We ran r2SCAN+rVV10 on (Y, Ta) co-doped monoclinic HfO2 (P21/c) with 6.25% Y and 6.25% Ta on the cation sites (in-plane lattice fixed to the polar phase's (001) plane at 0% biaxial strain, most stable orientation of this phase, one Hf28Y2Ta2O64 special quasirandom structure) (remark: not checked against measurements) and found that its energy above the polar Pca2_1 film is -31.7 meV per formula unit.

When wurtzite Al0.75Y0.25N(0001) sandwiched between short-circuited Zr-terminated ZrB2(0001) electrodes (8 cation layers, cation-ordered alloy with the minority species in zigzag chains, AlB2-structured ZrB2 strained into lattice match with the film, sharp-interface monodomain model) is calculated with spin-polarized r2SCAN+rVV10 on geometries relaxed without spin (remark: the same calculation in HSE06 missed its lab check; the electrode is strained by up to 5.6%; carriers spilled into the film in r2SCAN+rVV10, so barriers and fields reflect a pinned band edge, not the interface), the electron Schottky barrier height with polarization pointing away from the interface is -0.73 eV, the electron barrier height for polarization directed toward the interface is 1.50 eV, the p-type Schottky barrier with polarisation pointing away from the interface is 4.00 eV and the depth of the valence-band maximum below the electrode Fermi level (P toward the interface) is 1.77 eV.

We ran r2SCAN meta-GGA on a regular Si atom (as a self-trapping site) near the interface of monoclinic HfO2(001) on amorphous SiO2 (at a depth of 0.6 Å in amorphous SiO2 from interface 1, 4-fold coordinated by O) (remark: one site in one model; the carrier is trapped on other atoms nearby; involves a charge at which the stack's own anions bond to each other; the same calculation in HSE06 missed its lab check) and found that its Hubbard U of the defect level, U_eff, with q = +1 as the middle charge state is 0.04 eV.

We ran DD-PBE0 on HSE06 geometries on a Nb dopant on a Ga site in wurtzite gallium nitride (space group P6_3mc, hexagonal) (charge +1, spin 1/2, about C1 symmetry, nucleus: Ga with 4 N at 1.93 to 1.98 Å, 3.16 Å from the atom with the most spin) and found that its CQ(⁶⁹Ga) is 15.5 MHz and its Voronoi atomic spin population ρ is 0.008 electrons.

We ran rev-vdW-DF2 on an ordered monolayer of the amine C12H27N (R-NH2 → RNH2*, R = dodecyl) on clean titanium (0001) surface (3.85 molecules per square nanometre, with 2 in the computational cell) (remark: not checked against measurements; r2SCAN+rVV10's magnetism here may be an artefact) and found that its surface work function prior to functionalisation is 4.59 eV.

When the band of the Zn-C stretch of CH2 bonded to C and Zn (one mode per cell) at the reacting site after the step ZnEt2 → ZnEt* + Et* on bare Rh(111) (1.0 nm² cell) is calculated with rev-vdW-DF2 (remark: such values missed their lab check in r2SCAN+rVV10; the product may have lower forms), the harmonic vibrational frequency is 491 cm-1.

We ran r2SCAN meta-GGA on an Ir dopant on a Zn site in wurtzite zinc oxide (space group P6_3mc, hexagonal) (spin-polarized, total moment 1 μB at charge state +2 and 2 μB at charge state +1) (remark: such barriers missed their lab check, and real ones can be far lower) and found that its classical barrier to hole trapping by the defect in charge state +1, from configuration-coordinate curves is 0.01 eV.

When the band of the Ga-N stretch of N bonded to two C and Ga (mixed with the motion of the slab's own bonds; skeletal bend at N bonded to two C and Ga; the lower in wavenumber of 2 such; one mode per cell) at the reacting site after the step SiMe3(NMe2) → SiMe3* + NMe2* on bare GaAs(110) (1.4 nm² cell) is calculated with rev-vdW-DF2 (remark: the product may have lower forms), the harmonic vibrational frequency is 319 cm-1.